bare amorphous InGaZnO4, one impact of a neutral 5 eV Cl atom, incident along the normal, aimed at a point 0.1 Å from the highest In atom, on a line that passes 1.69 Å from O at the top and 0.10 Å from In 1.2 Å below the top, slab at 0 K, at the moment of the greatest force on the projectile by r2SCAN+rVV10 on r2SCAN geometries (remark: not checked against measurements; one trajectory, not a mean; a learned potential made the glass) => potential energy (relative to the slab at rest and the projectile far away) 3.22 eV
bare Cu(111) surface, C atom (bonded to 3 H and O; one of 4 alike) of intact adsorbed Sn(OMe)4, coverage 1.14 per nm² by r2SCAN ΔSCF on r2SCAN+rVV10 geometries (remark: not checked against measurements; partly dissociated, with a bond stretched by over 18%) => initial-state part of the C 1s shift (relative to C bonded to 3 H and O in gaseous Sn(OMe)4, after adding the adsorbate-free surface's work function) 0.50 eV
monolayer Si2SSe in the SnS structure, Si and S on top, Si and Se at the bottom, lowest form kept from a search in a 2×2 cell, on the polar form's lattice, space group P1 by r2SCAN+rVV10 (remark: not checked against measurements; only roughly relaxed, and may have returned to the polar or another known form) => magnitude of the electrostatic potential step across it 0.09 V, thickness between its outer atomic planes 4.36 Å
wurtzite AlN, Zr-Hf pair (Zr_Al–Hf_Al), charge +1, spin 1/2, about C1 symmetry, nucleus: N with 2 Al at 1.85 to 1.87 Å, 1 Hf at 2.04 Å and 1 Zr at 2.08 Å, 2.08 Å from the atom with the most spin by HSE => principal ¹⁴N hyperfine value (smallest in size) -2.81 MHz, principal ¹⁴N hyperfine value (middle in size) -3.12 MHz, principal ¹⁴N hyperfine value (largest in size) 4.61 MHz, core-polarization part of the isotropic ¹⁴N hyperfine coupling -1.21 MHz
GaF3(01-12) with one added GaF3 unit, ligand transfer F* + SiCl2(CH3)2 → Cl* + SiFCl(CH3)2, which hands Cl to the added Ga atom (originally bonded to 6 F), 2.01 nm² cell by ωB97M-V//r2SCAN+rVV10 (remark: not checked against measurements) => adsorption energy before reaction (negative if bound) -1.03 eV, reaction energy (from the separated reactants to the adsorbed products, before desorption) -0.41 eV, reaction energy (from the separated reactants to the separated products, in the surface's lowest form found) -0.81 eV
gallium zinc oxide (amorphous, 5 Ga per 1 Zn), Ga atom (with a share of the trapped electrons; neighbours O at 1.86, 1.88 and 1.90 Å; nearest metal Ga at 2.43 Å; 1.55 Å from the defect) at an O vacancy holding one H (charge -1; as H on metal; the missing O was bonded to 3 Ga; nearest metals Ga at 1.5 Å, Ga at 1.5 Å, Ga at 1.8 Å, Ga at 3.3 Å and Ga at 3.5 Å) by r²SCAN (remark: such values missed their lab check; a learned potential made the glass; metals trap two of the electrons) => quadrupole coupling C_Q of ⁷¹Ga 17.9 MHz, field-gradient asymmetry η 0.41
polar orthorhombic (Pca21) HfO2 with Al on 6.25% of the cation sites and Mo on 3.12% of the cation sites, stress-free, one quasi-random Hf29Al2MoO64 cell, single domain, axis 1 the long one and 3 along the polarization as counted from fluorite by LDA (remark: not checked against measurements) => piezoelectric constant d33,f of a clamped film (along c) -4.31 pm/V
hexagonal La2O3 [P-3m1, trigonal], vanadium at the La position, net spin 2 μB at charge 0 and 3 μB at charge -1 by HISS => mass-weighted displacement ΔQ between the charge states (0/-1) 6.82 amu^½ Å, largest displacement of an atom between the charge states (0/-1) 0.81 Å
short-circuited VN(001)/PbZr0.5Ti0.5O3(001)/VN(001) heterostructure with PbZr0.5Ti0.5O3 in the tetragonal P4mm phase, 17 cation planes thick, ending in (Zr,Ti)O2, ordered alloy, rock-salt VN strained to fit the film, abrupt single-domain model by r2SCAN+rVV10 (remark: the same calculation in HSE06 missed its lab check; sensitive to spin; carriers spilled into the film in r2SCAN+rVV10, so barriers and fields reflect a pinned band edge, not the interface) => electron barrier (interface that the polarization points away from) 0.53 eV, electron barrier (interface that the polarization points toward) -0.31 eV, hole barrier (interface that the polarization points away from) 2.28 eV, hole barrier (interface that the polarization points toward) 3.13 eV
rutile SnO2(110) bearing terminal and bridging OH at 4.7 and 4.7 nm⁻² respectively, surface O atom (bonded to 2 Sn, and to Ga of the adsorbate; 0.7 Å below the adsorbate-free surface's top heavy atom) beside the adsorbed product of the step O-H* + GaEt3 → O-GaEt2* + C2H6, coverage 0.78 per nm² by r2SCAN ΔSCF on r2SCAN+rVV10 geometries (remark: its lab check passed, but had no case like this; the product may have lower forms) => core-level O 1s binding energy (from the vacuum level of the adsorbate-free surface, calibrated to one measured line) 536.00 eV, core-level O 1s binding-energy shift (relative to the substrate's own line) -0.01 eV, initial-state part of the O 1s shift (relative to the substrate's own line) -0.09 eV, final-state (screening) part of the O 1s shift (relative to the substrate's own line) 0.08 eV
ferroelectric orthorhombic HfO2, Zr-La pair (Zr_Hf–La_Hf), charge 0, spin 1/2, about C1 symmetry by HSE (remark: a lower, rearranged state exists; the electron may be partly the host's own) => net spin on all the Hf atoms -0.02 electrons, net spin on all the La atoms 0.03 electrons, net spin on all the O atoms 0.99 electrons, net spin on all the Zr atoms 0.00 electrons
Al diffusion along the (11-24)[1-100] symmetric tilt grain boundary in hcp Ru by RPBE (remark: the same calculation in r2SCAN missed its lab check) => activation energy including any defect formation (along [1-100]) 2.58 eV, activation energy including any defect formation (along [22-4-3]) 2.24 eV, activation energy in the easiest direction minus the bulk's -2.19 eV, activation energy in the easiest direction minus the bulk's, plus the segregation energy -2.69 eV
bare CoSi2(111), ending in a Si-Co-Si trilayer, ordered monolayer of the thiol C12H26S (R-SH → RS* + ½ H2, R = dodecyl) by BEEF-vdW on rev-vdW-DF2 geometries (remark: this kind of calculation missed its lab check) => packing density with the lowest energy per molecule (out of 3.28, 4.1 and 5.47) 3.28 molecules/nm²
CoSi [P213], P trapped at a vacancy of Si, P next to 7 Co and 6 Si by r²SCAN (remark: not checked against measurements) => binding energy of interstitial P to the vacancy (positive if they attract, without zero-point energy) 8.14 eV, binding energy of interstitial P to the vacancy (positive if they attract, with zero-point energy) 8.15 eV
gaseous Ti(OMe)4(NHMe2), name: (dimethylamine)tetramethoxotitanium by ωB97M-V//ωB97X-D3(BJ) => O 2p share of the orbital emptied by vertical ionization 72 %, H 1s share of the orbital emptied by vertical ionization 13 %, N 2p share of the orbital emptied by vertical ionization 8 %, C 2p share of the orbital emptied by vertical ionization 5 %, root-mean-square radius of the orbital emptied by vertical ionization 2.2 Å
Mo2N [I41/amd], Na migration by the interstitial mechanism by PBEsol on r2SCAN geometries (remark: not checked against measurements; the host's order may not be its lowest; the perfect host can distort, which makes this less sure) => migration barrier (in all three dimensions) 0.58 eV, solution energy at the highest saddle (against bulk Na) 7.23 eV
a-Si3N4 whose surface holds 4.3 F and 4.3 NH per nm², Hf atom (bonded to 4 N, and to N of the surface) of intact adsorbed Hf(NMe2)4, coverage 0.86 per nm² by HSE06 ΔSCF on r2SCAN+rVV10 geometries (remark: its lab check passed, but had no case like this; one small patch, and a learned potential made the glass; the surface is metastable, as it has a lower form; its calibration, in a metal, may not carry over; less sure for a transition metal in a compound) => core-level Hf 4f7/2 binding energy (from the vacuum level of the adsorbate-free surface, calibrated to one measured line) 20.72 eV
Cl interstitial in amorphous In-Ga-Zn-O (In:Ga:Zn = 1:2:1) by HSE (remark: a learned potential made the glass; not checked against measurements; a lower hop is often missed; one hop doesn't show how mobile it is) => standard deviation over sites of the lowest single-hop barrier (charge -1, Cl moves to another place) 0.94 eV
bare Au(111), ordered monolayer of the alcohol C18H38O (R-OH → RO* + ½ H2, R = octadecyl) by BEEF-vdW on rev-vdW-DF2 geometries (remark: not checked against measurements; without the herringbone reconstruction; a small difference, which magnifies errors) => reaction energy per added molecule (on going from 3.92 to 4.58 per nm², negative if favourable) -0.2 eV, reaction energy per added molecule (on going from 4.58 to 5.49 per nm², negative if favourable) 0.7 eV
fluorinated α-Al2O3(0001) (15.3 bridging F/nm²) after adsorption of 2.9 HF/nm², 1.37 nm² cell by r2SCAN+rVV10 (remark: a rebuilt layer, which a real surface needn't reach) => shift of the vacuum level from the unmodified surface (against the potential deep in the slab) -0.09 eV
indium zinc oxide (amorphous, 1 In per 5 Zn), O atom (bonded to 4 Zn; 2.88 Å from the defect) at an O vacancy with one H 2.3 Å away (charge -1; as H on metal; the missing O was bonded to 1 In and 4 Zn; the metals nearest to the vacant site are Zn at 1.5 Å, Zn at 1.7 Å, Zn at 2.0 Å, Zn at 2.4 Å and In at 2.4 Å) by HSE06 on r2SCAN geometries (remark: such values missed their lab check; a learned potential made the glass; it may ionize in a larger cell; metals trap two of the electrons, and in HSE06 such forms are almost never as stable as charge +1) => quadrupole coupling C_Q of ¹⁷O 2.45 MHz
the reaction Mo(CH2CHCH2)Cp(CO)2* + H* → MoCp(CO)2* + CH3CHCH2* on Mo(321) precovered with 10.8 H per nm², 1.67 nm² cell by harmonic transition-state theory on optB88-vdW//rev-vdW-DF2 (remark: the same calculation in rev-vdW-DF2 missed its lab check on clean surfaces' barriers; an adsorbate's ring lies on the surface, and has nearly left its metal; the barrier may be too low, as DFT didn't follow the whole path; may be too fast, as any rise to the separated fragments isn't counted) => log10 of the forward rate constant in s⁻¹ (200 °C, per site at unit coverages) 7.1, log10 of the forward rate constant in s⁻¹ (300 °C, per site at unit coverages) 8.3, log10 of the forward rate constant in s⁻¹ (400 °C, per site at unit coverages) 9.2
clean aluminum (111) surface, ordered monolayer of the alkyne C20H38 (R-C≡CH → RCC* + ½ H2, R = octadecyl), 4.15 molecules per nm², 2 per cell by rev-vdW-DF2 => number of gauche bonds in the tails 0 per cell, mean number of bonds to the surface 1.5 per molecule, mean bond length from the molecule's C to the surface's Al 2.11 Å
Si4O5N2/Si(001), Si atom (bonded to 1 H at 1.67 Å and 4 Si at 2.34 to 2.47 Å; bonded to the added H; 6.5 Å into the Si from the interface) at interstitial H (charge -1; 7.4 Å into the Si from the interface) in a stack by PBEsol ΔSCF on HSE06 geometries (remark: atoms' shifts narrowly missed their lab check; one small model of the interface; the frozen core made Si's shifts 12% too large in test molecules) => core-level Si 2p binding-energy shift (relative to the mean line inside the Si without the defect) -0.43 eV, initial-state part of the Si 2p shift (relative to the mean line inside the Si without the defect) -0.45 eV, final-state (screening) part of the Si 2p shift (relative to the mean line inside the Si without the defect) 0.02 eV
free-standing SLG, one impact of a neutral 15 eV Ar atom, incident along the normal, aimed at a point 0.1 Å from the highest C atom, on a line that passes 0.10 Å from C at the top and 1.36 Å from C at the top, slab at 0 K, at the moment of the greatest force on the projectile by r²SCAN (remark: not checked against measurements; one trajectory, not a mean) => potential energy (relative to the slab at rest and the projectile far away) 8.46 eV
F interstitial in amorphous In-Ga-Zn-O (In:Ga:Zn = 2:2:1), at a site where it rests at charge -1 as a fluoride ion, with F bonded to Zn at 2.00 Å, In at 2.20 Å, In at 2.47 Å, Fermi level at the conduction band minimum, against ½F2 by HSE (remark: a learned potential made the glass; not checked against measurements; one site in one model; includes a lasting rearrangement of the glass) => formation energy (charge -1) -3.12 eV
Ge(110) covered by 1 ML F (one per top Ge atom), etch step (*Ge)GeF3 + H(g) → *Ge• + GeHF3(g) (H• breaking the last Ge-Ge back bond; once the site has reacted with 2 F2), 1.36 nm² cell by transition-state theory on rev-vdW-DF2//r2SCAN+rVV10 (remark: r2SCAN+rVV10 missed its lab check on barriers; a barrierless path may exist; semilocal DFT tends to lower or remove radicals' barriers) => log10 of the rate of crossing the barrier in s⁻¹ (from the gas at 1 Torr, per free site, 25 °C) 1.8, log10 of the rate of crossing the barrier in s⁻¹ (from the gas at 1 Torr, per free site, 250 °C) 3.2, log10 of the rate of crossing the barrier in s⁻¹ (from the gas at 1 Torr, per free site, 600 °C) 4.0
Pca2₁ HfO2 with 6.25% Er on cation sites, compensated by vacancies on 1.56% of O sites, (001) film at 0% biaxial strain, one quasi-random Hf30Er2O63 cell, uniform polarization reversal through the tetragonal structure by r2SCAN+rVV10 (remark: the tetragonal structure is no minimum here, so the path may pass by others) => mean travel of the anions relative to the cations 0.538 Å, effective charge of an anion over its travel -1.95 e
(101) surface of α-cristobalite SiO2 with 4.9 Q³ silanols/nm², band of the Si-O stretch of OH bonded to Si and Zn (one mode per cell) at the reacting site before the step Zn-O-H* + HfCl4 → Zn-O-HfCl3* + HCl (earlier: ZnMe2 binds at O-H and loses Me as CH4, then H2O replaces the grafted group's Me with OH, releasing CH4), 1.6 nm² cell by r2SCAN+rVV10 (remark: not checked against measurements) => infrared intensity (per cell, field normal to the surface) 31 km/mol
Sn(OH)3-NHSn(OH)3 + HCl reaction in water (Sn–N cleavage, cluster model of an oxidized Sn nitride surface), 3 further explicit waters, etchant at 1 mol/L, its parts already together, a path on which the metal first binds the new group by PBE0-D3(BJ)/SMD//B3LYP-D4 (remark: this method missed its lab check; the change with temperature is unreliable; the metal has fewer neighbors than in many solids, so may react far more easily than its film; the metal may hold too few waters; ωB97M-V's barriers on metals are below measured ones; forms with a further bridge, which can be much lower, were left out) => log10 of the Eyring rate per bond in s⁻¹ (80 °C, 1 mol/L of preassociated etchant) 3.1
bare Rh(111), ordered monolayer of the carboxylic acid C11H5F17O2 (R-COOH → RCOO* + ½ H2, R = 1H,1H,2H,2H-perfluorodecyl), 3.22 molecules per nm², 2 per cell by r2SCAN+rVV10 on rev-vdW-DF2 geometries (remark: this kind of calculation missed its lab check; such changes were mostly too negative) => change in work function on coating 0.51 eV
P on the Si site at the (101) twin boundary in MnP-type NiSi, 1.98 solute atoms per nm² by PBEsol + Landauer transport (remark: the same calculation in r2SCAN missed its lab check on pure metals' clean boundaries; a lower structure may exist; may not be converged) => specific resistance added to the clean boundary's -0.060 fΩ m², specific resistance 1.54 fΩ m², mean electron reflection probability 49.4 %, Landauer conductance per area 0.3200 ×10¹⁵ S/m²